Simulation summary

1. reaction Ru(dmpd)2(g) + 3 H2(g) → Ru(s) + 7 C2H4(g), dmpd: 2,4-dimethylpentadienyl: CCSD(T) with measured sublimation enthalpies reaction enthalpy at 298 K 2.30 eV